DFT results

| Formula | Symmetry | System | Theory | Remark | Result | experimental value |
|---|---|---|---|---|---|---|
| α-Mg | - | at 8 GPa | MACE-MPA-0 (machine-learned potential) | without LO-TO splitting | maximum zone-center phonon frequency (no LO-TO splitting) 290 cm⁻¹ | Mg (hcp, P63/mmc) at ambient pressure: highest zone-centre phonon = 7.23 THz (290 K, Γ3+ mode, from force-constant fit to measured phonon data) |
| ErMn2AlAs | I4mm | - | r2SCAN meta-GGA | - | magnetization M 1.52 μB/atom | - |